Simulation summary

Within DFT (r2SCAN), ordered Na0.5K0.5H (space group R3m) (remark: without LO-TO splitting) is found to have a top zone-centre optical mode of 909 1/cm.
In2Ge2ScGaTe6 (space group C2) was studied in DFT (PBEsol), where its formation energy from the elements equals -0.4 eV per atom.